First-principles data

Task: estimate the HSE06 result for C interstitial near the 4H-SiC(11-20)/nitrided SiO₂ interface (0.9 Å into the 4H-SiC from interface 2, bonded to 1 O at charge +2, bonded to 1 N + 3 Si at charge -2) (remark: one site in one model).
Answer: net spin moment (charge state -1) 1 μB, length of the C atom's shortest bond, to N (charge state -1) 1.359 Å, intrinsic atomic orbital (IAO) charge of the C atom (charge state -1) -0.62 e and largest Hirshfeld spin of one atom, on C (charge state -1) 0.39 μB

Q: What does HSE06 give for a Ge dangling bond (backed by three Ge) with B in place of the Ge near the interface of GeO2 on Ge(001) (0.8 Å into the Ge from interface 1) (remark: one site in one model)?
A: The net spin moment (charge state -2) is 0.00 μB, the length of the B atom's shortest bond, to Ge (charge state -2) is 2.002 Å and the intrinsic atomic orbital (IAO) charge of the B atom (charge state -2) is -0.73 e.

Task: estimate the HSE06 result for oxygen vacancy near the HfO₂/GaAs(110) interface (5.4 Å deep in a-HfO₂ from interface 1 (top (110) surface of GaAs), 3-fold Hf-coordinated site) (remark: one site in one model).
Answer: net spin moment (charge state +1) 1 μB, shortest distance across the vacancy, Hf-Hf (charge state +1) 3.35 Å and largest Hirshfeld spin of one atom, on Hf (charge state +1) 0.28 μB

Task: estimate the HSE06 result for interstitial oxygen close to the interface of amorphous Al₂O₃ with the (001) face of In₂O₃ in the bixbyite structure (a-Al₂O₃ side, 5.0 Å from interface 1, nearest neighbors 2 Al and 1 O (q = 0), 3 Al (q = -2)) (remark: one site in one model; its depth differs with its charge).
Answer: net spin moment (charge state -2) 0.00 μB, length of the O atom's shortest bond, to Al (charge state -2) 1.747 Å and intrinsic atomic orbital (IAO) charge of the O atom (charge state -2) -0.91 e